{"compound": "reaction Mo((CH3)3CN)2Cl* → Mo((CH3)3CN)2* + Cl* on Mo(110)", "method": "rev-vdW-DF2", "remark": "the barrier may be too low, as DFT didn't follow the whole path", "r(Mo···Cl) of the scissile bond in the transition structure [Å]": 3.07, "absolute value of the transition-state imaginary frequency, frozen slab [cm^-1]": 67, "net Bader charge on the adsorbate in the activated complex [e]": -1.88, "change in forward activation energy on including zero-point energy [eV]": -0.04}
{"compound": "the reaction MoCl3* → MoCl2* + Cl* on Mo/N-terminated β-Mo2N(001)", "method": "rev-vdW-DF2", "r(Mo···Cl) of the scissile bond in the transition structure [Å]": 3.16, "absolute value of the transition-state imaginary frequency, frozen slab [cm^-1]": 30, "net Bader charge on the adsorbate in the activated complex [e]": -1.07, "change in forward activation energy on including zero-point energy [eV]": 0.00}